Formula & Symmetry & Case & Theory & Remark & Result \\
\hline
Ta$_3$N$_5$ & Cmcm & Ag$_\text{Ta}$, site 8f (6 × N, mean bond length 2.09 Å) & DD-RSH-CAM & a further charge may be stable & lowest stable net charge -4 e \\
tetragonal (P42/nmc) HfO2 with Sn on 6.25% of the cation sites & - & clamped to the polar phase's (001) plane at 0% biaxial strain, in its own lowest orientation, one quasi-random Hf30Sn2O64 cell & GGA-PBEsol & not checked against measurements; the tetragonal cell is distorted, and is tetragonal only on average & direction-averaged optical permittivity 5.10 \\
amorphous Ga-Zn oxide (Ga:Zn = 1:5) & - & Zn atom (bonded to 4 O; 3.84 Å from the defect) at an O vacancy (charge 0; the missing O was bonded to 1 Ga and 2 Zn; nearest metals Zn at 1.6 Å, Zn at 1.6 Å, Ga at 2.4 Å, Zn at 2.7 Å and Zn at 2.8 Å) & r2SCAN meta-GGA & such values missed their lab check; a learned potential made the glass & electric quadrupole interaction constant C_Q(⁶⁷Zn) 14.4 MHz; η$_Q$ 0.20 \\
pristine Cu(111) & - & surface Cu atom (bonded to 9 Cu, and to Al of the adsorbate; level with the adsorbate-free surface's top heavy atom) beside intact adsorbed AlH3(NEtMe2), surface coverage 1.14 nm⁻² & PBEsol ΔSCF on r2SCAN+rVV10 geometries & its lab check passed, but had no case like this; at best metastable, as a reacted form is lower & E$_B$(Cu 2p3/2) (E$_F$ = 0, calibrated to one experimental line) 932.70 eV; Cu 2p3/2 CLS relative to the substrate component -0.11 eV \\
F-covered bixbyite In$_2$O$_3$(111) with 3.4 F atoms per nm² & - & reaction InI2* + F* + HI(g) → InI3* + HF(g) at a top In atom (originally bonded to 3 O and 3 F), cell area 1.78 nm² & r2SCAN+rVV10 & not checked against measurements; a state may be metastable & reaction energy ΔE for taking up the ligand -0.32 eV \\
rutile GeO2 & P42/mnm & Si on Ge's site next to a vacancy of Ge, charge -3, spin 1/2, about C1 symmetry, nucleus: Si with 6 O at 1.76 to 1.81 Å, part of the defect, 1.8 Å from the atom with the most spin & r2SCAN on HSE06 geometries & - & net unpaired spin inside the atomic Voronoi polyhedron -0.011 electrons \\
wurtzite GaN & - & P$_\text{N}$-B$_\text{Ga}$ pair, charge +1, spin 1/2, about Cs symmetry, nucleus: N with 1 B at 1.58 Å and 3 Ga at 2.00 to 2.09 Å, 2.87 Å from the atom with the most spin & HSE06 hybrid DFT & this charge is never the stable one & smallest-magnitude principal value of the ¹⁴N hyperfine tensor 4.50 MHz; ¹⁴N HFC principal value A$_{ii}$ (second largest in magnitude) 4.74 MHz; A(¹⁴N) principal value (largest in magnitude) 20.2 MHz; core polarisation term of the ¹⁴N isotropic HFCC -5.20 MHz \\
the reaction HBr* → Br* + H* on Al-terminated γ-TiAl(110) precovered with 7.3 Br per nm² & - & 1.37 nm² cell & rev-vdW-DF2 & not checked against measurements; the surface itself rearranges; an adsorbed state may be short-lived; the layer has a lower arrangement that the search missed; may include a further rebuilding of the surface & reaction energy for separately adsorbed reactants and products -1.89 eV \\
amorphous In-Ga-Zn oxide (In:Ga:Zn = 3:2:1) & - & O atom (of a hydroxyl; neighbours Ga at 1.96 Å (which has 4 O), In at 2.17 Å (6 O); H at 0.973 Å; 0.97 Å from the defect) at interstitial H (charge -1; as a hydroxyl; nearest metals Ga at 2.5 Å, In at 2.6 Å, Zn at 2.6 Å, Zn at 3.0 Å and In at 3.1 Å) & LAK ΔSCF on r2SCAN geometries & a learned potential made the glass; it may ionize in a larger cell; metals trap two of the electrons, and in HSE06 such forms are almost never as stable as charge +1; includes a lasting rearrangement of the glass; without the cell's charged background, about 0.2 eV higher per unit of positive charge & O 1s chemical shift in binding energy, referenced to the average of all O sites in the defect-free film 1.93 eV \\
Ge(110) with top-site H termination (one H per top Ge atom) and 2.2 Br per nm² substituted for H & - & cell area 1.36 nm² & RPBE//r2SCAN+rVV10 & r2SCAN+rVV10 missed its lab check on level shifts & modification-induced vacuum level shift, measured against the potential deep inside the slab 0.61 eV \\
H$_2$O$_2$/HCl oxidation of the Si-Si bond in SiH(OSiH$_3$)(SiH$_3$)-SiH$_3$, a cluster model of the native oxide on silicon, in water & - & +3 explicit H2O, [preassociated etchant] = 1 M, one-step oxidation & ωB97M-V/C-PCM//B3LYP-D4 & this method missed its lab check; the change with temperature is unreliable & log₁₀(k$_{TST}$/s⁻¹) per bond (80 °C, [preassociated etchant] = 1 M) -6.3 \\
the aqueous cleavage of the Si-Ge bond of SiH2(OH)-GeH3 (a cluster model of SiGe) by F⁻ with NH4⁺ & - & 3 further explicit waters, etchant at 1 mol/L, its parts already together, associative path & LC-ωPBE-D3(BJ)/SMD//B3LYP-D4 & this method missed its lab check; ωB97M-V's barriers for Ge and SiGe are far above those from measured etch rates & Gibbs energy of activation at 25 °C taken as the largest increase from the reactants or any preceding minimum 60.7 kJ/mol; log₁₀(k$_{TST}$/s⁻¹) per bond (25 °C, [preassociated etchant] = 1 M) 2.2 \\
insertion Nb(CH$_3$)$_3$Cl$_2$(g) + SiF$_2$(g) → Nb(SiClF$_2$)(CH$_3$)$_3$Cl(g) & - & - & PW6B95-D3(BJ)//ωB97X-D3(BJ) & the same calculation in ωB97M-V missed its lab check on transition metals' reaction enthalpies & enthalpy of reaction at 298 K -95.3 kJ/mol \\
hydroxylated rutile SnO2(110), with 4.7 terminal OH and 4.7 bridging OH per nm² & - & Cl atom (in Cl3Ti; bonded to Ti; one of 2 alike) of the adsorbed product of the step O-H* + TiCl4 → O-TiCl3* + HCl, coverage 0.78 per nm² & r2SCAN ΔSCF on r2SCAN+rVV10 geometries & not checked against measurements; the product may have lower forms & Cl 2p3/2 binding energy shift relative to Cl bonded to Ti in gas-phase TiCl$_4$ -2.79 eV; Cl 2p3/2 CLS in the initial-state approximation, relative to Cl bonded to Ti in isolated TiCl$_4$ molecules -1.85 eV; Cl 2p3/2 BE shift due to final-state effects, referenced to Cl bound to Ti in TiCl$_4$ vapor -0.94 eV \\
amorphous Ga-Zn-O with Ga:Zn = 5:1 & - & Ga atom (bonded to 4 O; 2.21 Å from the defect) at an O vacancy with one H 2.0 Å away (charge -1; as H on metal; the missing O was bonded to 3 Ga; the metals nearest to the vacant site are Ga at 1.2 Å, Ga at 1.5 Å, Ga at 2.9 Å, Ga at 3.3 Å and Ga at 3.5 Å) & LAK on r2SCAN geometries & such values missed their lab check; a learned potential made the glass; metals trap two of the electrons; includes a lasting rearrangement of the glass & ⁷¹Ga quadrupolar coupling constant C_Q -16.0 MHz \\
amorphous In-Zn-O with In:Zn = 1:2 & - & O atom (bonded to 1 In and 3 Zn; 3.15 Å from the defect) at an O vacancy holding two H (charge +2; as one H on metal and a hydroxyl; the missing O was bonded to 2 In and 1 Zn; nearest metals Zn at 1.9 Å, In at 2.0 Å, In at 2.0 Å, In at 3.2 Å and Zn at 3.9 Å) & r2SCAN meta-GGA & not checked against measurements; a learned potential made the glass; without the cell's charged background, about 0.2 eV higher per unit of positive charge; with the core hole its sign may differ & initial-state O 1s core-level shift (CLS) from the mean O binding energy in the defect-free film -0.10 eV; O 1s binding energy shift in the initial-state approximation, relative to the same atom without the defect 0.03 eV \\
amorphous In-Ga-Zn oxide (In:Ga:Zn = 2:1:1) & - & O atom (bonded to 1 In, 1 Ga and 2 Zn at 1.85 to 2.18 Å), defect-free, quenched sample 8 & r2SCAN with semicore states & such values missed their lab check; a learned potential made the glass; the sign means little, as η is near 1 & ¹⁷O NMR quadrupolar coupling parameter C_Q 3.88 MHz \\
Al$_3$GaP$_4$ & P$\bar{4}$3m & Mn$_\text{i}$, ordered alloy, chemical potentials referenced to the elemental phases & r2SCAN with HSE06 band edges & a lower state may be missing; not checked against measurements & defect formation energy E^f for a mid-gap Fermi level 1.31 eV; defect charge state q (E$_F$ at midgap) 2 e \\
polar orthorhombic (Pca21) HfO2 with Ca on 6.25% of the cation sites and compensating vacancies on 3.12% of the O sites & - & (001) film at +2% biaxial strain, one quasi-random Hf30Ca2O62 cell, lowest unconstrained path found for polarization reversal in 32 formula units & HSE06 on r2SCAN+rVV10 geometries & - & calculated E$_{gap}$ (at the transition state) 5.14 eV \\
amorphous In-Zn oxide (In:Zn = 1:5) & - & Zn atom (bonded to 4 O; 3.22 Å from the defect) at interstitial H (charge -1; as H on metal; nearest metals Zn at 1.7 Å, In at 1.9 Å, Zn at 2.7 Å, Zn at 2.8 Å and Zn at 3.0 Å) & HSE06 on r2SCAN geometries & such values missed their lab check; a learned potential made the glass; usually not the lowest form at this charge; includes a lasting rearrangement of the glass & electric quadrupole interaction constant C_Q(⁶⁷Zn) 22.3 MHz \\
reaction Ir(MeCp)(cod)* → Ir(cyclo[CCH2CH2CHCHCH2CH2CH])(MeCp)* + H* on Ir(111) precovered with 7.4 O per nm² & - & 1.61 nm² cell, cod: 1,5-cyclooctadiene & r2SCAN+rVV10//rev-vdW-DF2 & the same calculation in rev-vdW-DF2 missed its lab check on clean surfaces' barriers; includes a transfer of charge that depends on the cell, and is probably overstated & transition-state energy relative to the adsorbed reactant 1.09 eV \\
amorphous InGaZnO$_4$ with one added Pd atom & - & charge state +2, averaged over cells & r2SCAN meta-GGA & a learned potential made the glass; a saddle is unconfirmed & Q$_{Bader}$(Pd) at the saddle point of the migration path 0.80 e; total spin moment at the transition state (TS) of the hop 0.0 Bohr magnetons; nearest-neighbour distance of Pd at the migration saddle point 1.99 Å; distortion energy of the amorphous matrix at the saddle point for migration 3.60 eV \\
Al$_2$Pt & Fm$\bar{3}$m & cubic fluorite, compressed along [111] with the remaining strain components free to relax & r2SCAN meta-GGA & past the first instability in r2SCAN & effective elastic modulus of the slowest sound wave at a compressive strain of 8% -2.1 GPa; effective elastic modulus of the slowest sound wave at a compressive strain of 14% -33.2 GPa; effective elastic modulus of the slowest sound wave at a compressive strain of 22% -64.0 GPa \\
RuSi & Pm$\bar{3}$m & self-supporting film (orientation (110), thickness 1.86 nm), at 300 K, for charge transport in the [001] direction in a slab of 9 atomic planes & r2SCAN meta-GGA & not checked against measurements & Sharvin conductance per unit width with E$_F$ shifted by -0.2 eV 15.9 G₀/nm; Sharvin conductance per unit width with E$_F$ shifted by -0.1 eV 16.1 G₀/nm; Sharvin conductance per unit width with E$_F$ shifted by +0.1 eV 15.1 G₀/nm; Sharvin conductance per unit width with E$_F$ shifted by +0.2 eV 14.0 G₀/nm \\
reactant-complex minimum on the gas-phase potential energy surface for the oxidative addition RhCl(CO) + H$_2$S → RhH(SH)Cl(CO) & - & multiplicity = 3 & PW6B95-D3(BJ)//ωB97X-D3(BJ) & not checked against measurements & 298 K enthalpy referenced to the isolated reactants -62.0 kJ/mol \\
amorphous Ga-Zn oxide (Ga:Zn = 1:2) & - & O atom (neighbours Ga at 1.88 Å (which has 4 O), Zn at 1.98 Å (4 O), Zn at 2.00 Å (4 O), Zn at 2.04 Å (4 O)), defect-free, quenched sample 6, 1 eV broadening, energy scale calibrated to ZnO's measured peak & r2SCAN with half a core hole & such values missed their lab check; a learned potential made the glass & oxygen K-edge XAS onset (0.25 Mb cross-section threshold) 533.05 eV; O K-edge XAS centroid (528–548 eV) 538.88 eV; 1st peak energy in O K-XANES (of 2 peaks) 537.2 eV; E$_{peak}$ (O K-edge XAS, 2nd of 2 peaks) 546.5 eV \\
the reaction SiH3Cl* → SiH2Cl* + H* on Co/Si-terminated CoSi(100) precovered with 0.6 iPr-dad per nm² & - & 1.56 nm² cell, iPr-dad: 1,4-diisopropyl-1,4-diazabutadiene & harmonic transition-state theory on optB88-vdW//rev-vdW-DF2 & the same calculation in rev-vdW-DF2 missed its lab check on clean surfaces' barriers; it may split as it lands & log10 k$_{fwd}$ (s⁻¹) at 200 °C 10.0; log10 k$_{fwd}$ (s⁻¹) at 300 °C 10.7; log10 k$_{fwd}$ (s⁻¹) at 400 °C 11.1 \\
planar-constrained hexagonal h-AlN with 16.7% of the cations replaced by Ca and 16.7% by Ti & - & epitaxially strained to the (0001) plane of the wurtzite phase at -3% biaxial strain, single Al$_{32}$Ca$_8$Ti$_8$N$_{48}$ SQS & r2SCAN meta-GGA & not checked against measurements & relative energy with respect to the wurtzite film 535.9 meV per formula unit \\
Q³ α-cristobalite SiO$_2$(101) surface (4.9 SiOH nm⁻²) & - & band of the bend of OH bonded to Si (mixed with the rock of CH3 bonded to N; antisymmetric N-C stretch of CH3 bonded to N; the highest in wavenumber of 3 such; one mode per cell) at the reacting site after the step O-H* + HfCp(NMe2)3 → O-Hf(C5H5)(NMe2)2* + HNMe2, simulation cell of 1.6 nm² & r2SCAN+rVV10 & not checked against measurements; the product may have lower forms & IR intensity per cell with the field normal to the surface 53 km/mol \\
m-HfO$_2$ & - & Cu$_\text{i}$-In$_\text{Hf}$ pair, charge -1, spin 1/2, about C1 symmetry, nucleus: Hf with 7 O at 2.07 to 2.28 Å and 1 Cu at 2.69 Å, 2.69 Å from the atom with the most spin & HSE06 hybrid DFT & hardly checked against measurements for such a metal; this charge is never the stable one; the orbital term is left out, and may be large; the isotropic part lacks core polarization & isotropic component of the ¹⁷⁷Hf hyperfine tensor -0.35 MHz; ¹⁷⁷Hf anisotropic hyperfine parameter b (A∥ = a + 2b) 3.48 MHz \\
aqueous half-reaction [Cu(C$_6$H$_{12}$NO$_4$)(H$_2$O)$_2$]⁺ + e⁻ → [Cu(C$_6$H$_{12}$NO$_4$)(H$_2$O)] + H$_2$O & - & ligand, in any protonation state: bicinate & PBE0-D3(BJ)/SMD//B3LYP-D4 with no outer waters and a literature proton hydration energy & the same calculation in ωB97M-V/SMD missed its lab check; the method's mean absolute error on like measurements is 0.38 V & E° vs SHE -0.15 V \\
Al$_3$Ru$_2$ & I4/mmm & ruthenium diffusion via vacancies, matrix self-diffusion & RPBE on r2SCAN geometries & not checked against measurements; activation energies built on it missed their lab check & migration energy in the (001) plane 2.86 eV; upper bound on the barrier to 3D long-range migration, E$_m$ 6.18 eV \\